Sn adsorbed on free-standing single-layer h-BN; rev-vdW-DF2 (remark: such values missed their lab check); transition level above valence band (+2/+1) -1.82 eV; transition level relative to the vacuum level (+2/+1) -7.79 eV; transition level above valence band (+1/0) 0.67 eV; transition level relative to the vacuum level (+1/0) -5.30 eV; transition level above valence band (0/-1) 4.12 eV; transition level relative to the vacuum level (0/-1) -1.85 eV
diamond-cubic Ge, Pt substitutional, M$_{tot}$ = 1 μ_B at q = -1, M$_{tot}$ = 0 μ_B at q = -2; DD-r2SCAN (remark: the spin is unsure); transition level above valence band (-1/-2) 0.66 eV; transition level below conduction band (-1/-2) 0.05 eV; vs lab value: Ge (Fd-3m): defect level above the valence band 0.5 eV (single crystal, for Pt, acceptor, second level), defect level below the conduction band 0.2 eV (for Pt, second acceptor level)
InGaZnO$_4$ (space group P2/m, no. 10), O monovacancy paired with Al incorporated on the Zn sublattice, ordered-cation model, O site with local environment In×3, Zn×1, mean 2.12 Å, N↑ − N↓ equivalent to 0 μB at q = +3 and 1 μB at q = +2; HSE06 (remark: one charge is never the lowest (negative U); the pair isn't bound at some charges); transition level above valence band (+3/+2) 2.49 eV; transition level below conduction band (+3/+2) 0.53 eV
baddeleyite-type HfO$_2$, S incorporated on the O sublattice, at the O site with 3 Hf neighbors (average distance 2.08 Å), spin moment 1 μB in the +3 charge state and 0 μB in the +2 charge state; HSE06 (remark: it has rearranged away from the named sites; one charge is never the lowest (negative U)); transition level above valence band (+3/+2) 0.89 eV; transition level below conduction band (+3/+2) 4.83 eV
free-standing 2H-WSe$_2$ monolayer with P replacing one Se atom and a neighbouring Se atom missing from the same plane; dielectric-dependent range-separated hybrid r2SCAN (remark: depends on the cell's size; a charge is only barely stable; such values missed their lab check); transition level above valence band (+1/0) 0.04 eV; transition level below conduction band (+1/0) 2.54 eV; transition level relative to the vacuum level (+1/0) -5.73 eV
a vacancy of Se beside a vacancy of Se in the same plane in free-standing monolayer 1T-HfSe2; r2SCAN+rVV10 + SOC (remark: a shallow level, mostly set by the cell's size; depends on the cell's size; such values missed their lab check); transition level above valence band (+1/0) 0.59 eV; transition level below conduction band (+1/0) 0.19 eV; transition level relative to the vacuum level (+1/0) -5.13 eV
monoclinic ZrO2 (space group P21/c), Si on Zr's site, net spin 1 μB at charge -1 and 0 μB at charge -2; HSE06; transition level above valence band (-1/-2) 4.86 eV; transition level below conduction band (-1/-2) 0.43 eV
ordered Sc$_{0.125}$Al$_{0.875}$N (space group Cm, no. 8), Mo incorporated on the Sc sublattice, atomically ordered alloy; r2SCAN with HSE06 band edges (remark: less sure for a partly filled d or f shell; the host's gap may be too narrow); transition level above valence band (+2/+1) 2.09 eV; transition level below conduction band (+2/+1) 3.26 eV; transition level above valence band (+1/0) 4.09 eV; transition level below conduction band (+1/0) 1.26 eV
Cu interstitial in a-La$_2$Hf$_2$O$_7$, mean of per-cell minimum-energy sites; PBEsol on r2SCAN geometries (remark: not checked against measurements; a learned potential made the glass); transition level above valence band (+2/+1) 0.72 eV; transition level above valence band (+1/-1) 2.72 eV
ordered Hf$_{0.5}$Zr$_{0.5}$O$_2$ (space group P2$_1$, no. 4), Si incorporated on the O sublattice, ordered alloy structure, 2a position with a local environment of 2 Zr, 1 Hf and 1 O, site–neighbour distances averaging 2.21 Å; HSE06 (remark: a charge may not be stable; the host's gap may be too narrow); transition level above valence band (+2/+1) 3.96 eV; transition level below conduction band (+2/+1) 1.78 eV; transition level above valence band (+1/0) 3.99 eV; transition level below conduction band (+1/0) 1.76 eV
cubic Y$_2$O$_3$ (space group Ia$\bar{3}$, no. 206), Ta incorporated on the Y sublattice, Wyckoff 24d, CN = 6 (O), d$_{avg}$ = 2.28 Å; HSE06 (remark: spin-orbit coupling matters here, and is left out; less sure for a partly filled d or f shell; a charge may not be stable; the host's gap may be too narrow); transition level above valence band (+2/+1) 4.65 eV; transition level below conduction band (+2/+1) 1.00 eV; transition level above valence band (+1/0) 4.66 eV; transition level below conduction band (+1/0) 0.99 eV
alpha-quartz SiO2 (space group P3221), interstitial F next to interstitial H, in its lowest form at each charge; r2SCAN (remark: one charge would lose its carrier to a band; not checked against measurements); transition level above valence band (+1/0) -0.61 eV; pressure coefficient of the transition level's height above the valence band (+1/0) 137 meV/GPa; pressure coefficient of the transition level's depth below the conduction band (+1/0) -44 meV/GPa
c-Si, Y substitutional; DD-RSH-CAM (remark: not converged with the cell's size; a charge may not be stable; this method missed its lab check); transition level above valence band (+1/0) 0.36 eV; transition level below conduction band (+1/0) 0.73 eV; transition level above valence band (0/-1) 0.52 eV; transition level below conduction band (0/-1) 0.56 eV
rhombohedral YOF (space group R-3m), C on Y's site; G0W0 from r2SCAN + r2SCAN relaxation energies (remark: a charge may not be stable; the host's gap may be too narrow; not converged with the cell's size; not checked against measurements); transition level above valence band (-1/-2) 5.91 eV
one Ni adatom on unsupported pentagonal single-layer PdSe$_2$; r2SCAN+rVV10 (remark: such values missed their lab check); transition level above valence band (0/-1) 1.24 eV; transition level below conduction band (0/-1) 0.37 eV; transition level relative to the vacuum level (0/-1) -4.37 eV
zinc-blende InP, In monovacancy, lowest-energy structure taken separately for each charge; HSE06; transition level above valence band (-2/-3) 0.93 eV; pressure coefficient of the transition level's height above the valence band (-2/-3) -24 meV/GPa; pressure coefficient of the transition level's depth below the conduction band (-2/-3) 113 meV/GPa
corundum-type Ga$_2$O$_3$, Ti interstitial; HSE06 (remark: a lower state may be missing; the guest may have taken a host atom's site; less sure for a partly filled d or f shell; a charge may not be stable; the host's gap may be too narrow; this method missed its lab check); transition level above valence band (+4/+3) 3.48 eV; transition level below conduction band (+4/+3) 1.15 eV
4H-SiC, Fe incorporated on the Si sublattice, Wyckoff 2b site, 4-fold coordinated by C, mean neighbour distance 1.89 Å; HSE06 (remark: less sure for a partly filled d or f shell; the host's gap may be too narrow; this method missed its lab check); transition level above valence band (+1/0) 0.47 eV; transition level below conduction band (+1/0) 2.67 eV; transition level above valence band (0/-1) 0.94 eV; transition level below conduction band (0/-1) 2.19 eV
wurtzite BeO (space group P6$_3$mc, no. 186), Zn interstitial; HSE06 (remark: a lower state may be missing; the host's gap may be too narrow; the guest may have taken a host atom's site; this method missed its lab check); transition level above valence band (+2/+1) 5.65 eV; transition level below conduction band (+2/+1) 3.91 eV; transition level above valence band (+1/0) 6.13 eV; transition level below conduction band (+1/0) 3.44 eV; transition level above valence band (0/-2) 8.27 eV; transition level below conduction band (0/-2) 1.30 eV
ZrSiO4 (space group I41/amd), interstitial H, in its lowest form at each charge; DD-r2SCAN (remark: not checked against measurements); transition level above valence band (+1/-1) 5.49 eV; pressure coefficient of the transition level's height above the valence band (+1/-1) 3 meV/GPa; pressure coefficient of the transition level's depth below the conduction band (+1/-1) 24 meV/GPa
O-for-S substitution in suspended single-layer GeS with puckered (phosphorene-like) structure; r2SCAN+rVV10 + SOC (remark: the same atoms are lower as another defect; such values missed their lab check); transition level above valence band (+2/0) -1.10 eV; transition level below conduction band (+2/0) 3.06 eV; transition level relative to the vacuum level (+2/0) -6.44 eV
an extra Ru atom in borophosphosilicate glass with three B and two P to 14 Si, mean over cells' lowest sites; r2SCAN+rVV10 on r2SCAN geometries (remark: not checked against measurements; the glass is a bond-switching model); transition level above valence band (+2/+1) 1.61 eV; transition level above valence band (+1/0) 3.09 eV; transition level above valence band (0/-1) 3.88 eV
free-standing 2H-MoSe$_2$ monolayer with N replacing one Se atom and a neighbouring Se atom missing from the same plane; rev-vdW-DF2 (remark: such values missed their lab check); transition level above valence band (-1/-2) 2.21 eV; transition level below conduction band (-1/-2) -0.72 eV; transition level relative to the vacuum level (-1/-2) -3.32 eV
wurtzite GaN (space group P6$_3$mc, no. 186), N monovacancy paired with Ge incorporated on the Ga sublattice, lowest-energy structure taken separately for each charge; HSE06 (remark: not checked against measurements); transition level above valence band (+1/0) 2.49 eV; pressure coefficient of the transition level's height above the valence band (+1/0) -2 meV/GPa; pressure coefficient of the transition level's depth below the conduction band (+1/0) 40 meV/GPa